Q: What does HSE give for a neutral missing Al atom (VAl) in Ti3Nb2Al2C3 (No. 166) (40-atom cell, from the pure elements) (remark: doubtful: it includes the strain energy of another functional's geometry)?
A: The formation energy is 3.60 eV.

Q: What does r2SCAN+D3(BJ) give for neutral interstitial O (O_i) in Ta4Nb3VC8 (No. 10) (32-atom cell, from the pure elements)?
A: The formation energy is 2.15 eV.

Q: What does GGA-PBEsol give for a neutral missing Hf atom (VHf) in HfTi3Zn4 (No. 123) (32-atom cell, from the pure elements)?
A: The formation energy is 2.08 eV.

Task: estimate the HSE result for a neutral Al-on-Lu antisite defect (AlLu) in Lu3AlO6 (No. 148) (40-atom cell, from the pure elements) (remark: doubtful: it includes the strain energy of another functional's geometry).
Answer: formation energy 2.75 eV

Q: What does PET-OMAD-S (machine-learned potential) give for a neutral missing Zn atom (VZn) (next to 4 Pd and 4 Zn) in HfPdZn2 (No. 216) (32-atom cell, from the pure elements)?
A: The formation energy is 2.03 eV.

Task: estimate the r2SCAN+D3(BJ) result for a neutral missing Hg atom (VHg) (site 2 of 2) in Cd3Hg2ZnS6 (No. 156) (48-atom cell, from the pure elements) (remark: doubtful).
Answer: formation energy 2.57 eV

Q: What does r²SCAN give for a neutral O vacancy (site 2 of 4) in CuInW2O8 (P2) (24-atom cell, from the pure elements)?
A: The formation energy is 5.07 eV.

Task: estimate the BLYP result for a neutral P vacancy (9-fold site) in MnPdP (P31m) (27-atom cell, from the pure elements) (remark: doubtful: it includes the strain energy of another functional's geometry).
Answer: formation energy 2.22 eV

Task: estimate the r²SCAN result for a neutral Cu-on-Sc antisite in ScNi4Cu (F-43m) (24-atom cell, from the pure elements).
Answer: formation energy 3.23 eV

Q: What does HSE give for a neutral Ag-on-Te antisite defect (AgTe) (site 1 of 2) in La5AgTe8 (No. 82) (28-atom cell, from the pure elements) (remark: doubtful: it includes the strain energy of another functional's geometry)?
A: The formation energy is 2.86 eV.

Task: estimate the r²SCAN result for a neutral F vacancy (3-fold site) in CsMnF4 (P4/n) (24-atom cell, from the pure elements).
Answer: formation energy 3.66 eV

Task: estimate the GGA-PBEsol result for a neutral missing Pt atom (VPt) (4-fold site) in Ca2Pt3NiGe4 (No. 115) (30-atom cell, from the pure elements).
Answer: formation energy 1.46 eV

Q: What does GGA-PBEsol give for a neutral Ge vacancy (site 1 of 2) in ScGe2TaO8 (I-4m2) (24-atom cell, from the pure elements)?
A: The formation energy is 11.42 eV.

Task: estimate the r²SCAN result for neutral interstitial H (H_i) in Ba5InAl5 (No. 187) (33-atom cell, from the pure elements).
Answer: formation energy -0.55 eV

Task: estimate the LDA result for a neutral missing Ga atom (VGa) (site 3 of 6) in Ga8As5Sb3 (No. 25) (32-atom cell, from the pure elements) (remark: doubtful: it includes the strain energy of another functional's geometry).
Answer: formation energy 3.00 eV

Q: What does vdW-DF2 give for a neutral missing Cu atom (VCu) (next to 9 Cu and 3 Si) in Cu5Si (pentacopper silicide) (No. 189) (36-atom cell, Si-rich) (remark: doubtful: it includes the strain energy of another functional's geometry)?
A: The formation energy is -0.13 eV.

Q: What does SevenNet-l3i5 (machine-learned potential) give for a neutral missing In atom (VIn) in ZrInSn (No. 63) (36-atom cell, from the pure elements) (remark: doubtful: it relaxed to a cell whose proportions differ from the given one's by over 8%)?
A: The formation energy is 0.73 eV.

Q: What does LDA give for a neutral missing Pd atom (VPd) (next to 6 Bi) in BaPd2Bi3 (No. 166) (24-atom cell, from the pure elements) (remark: doubtful: it includes the strain energy of another functional's geometry)?
A: The formation energy is 1.34 eV.

Task: estimate the GGA-PBEsol result for a neutral Ta-on-As antisite (next to 1 As, 1 Mo, 2 Ta and 1 W) in TaW2MoAs6 (Cm) (30-atom cell, from the pure elements).
Answer: formation energy 2.10 eV

Q: What does GGA-PBEsol give for a neutral H interstitial in KAg3CdC6N6 (P312) (34-atom cell, from the pure elements) (remark: doubtful: the cell isn't fully relaxed)?
A: The formation energy is 1.36 eV.

Q: What does MACE-MPA-0 (machine-learned potential) give for a neutral Cr vacancy (next to 4 Cr and 4 V) in VCr5 (Cmmm) (24-atom cell, V-rich)?
A: The formation energy is 3.11 eV.

Q: What does r²SCAN give for a neutral P-on-N antisite (site 1 of 2) in Ga6N2P3As (P3m1) (36-atom cell, from the pure elements)?
A: The formation energy is -1.12 eV.

Task: estimate the GGA-PBEsol result for a neutral missing O atom (VO) in CuO (cupric oxide) (No. 131) (under +1.5% of biaxial strain in the (001) plane, 32-atom cell, Cu-rich).
Answer: formation energy 0.91 eV

Q: What does HSE06+D3(BJ) give for a neutral Te-on-Sn antisite (site 2 of 2) in SnPtS3Te (Cm) (24-atom cell, from the pure elements) (remark: doubtful: it includes the strain energy of another functional's geometry)?
A: The formation energy is 1.97 eV.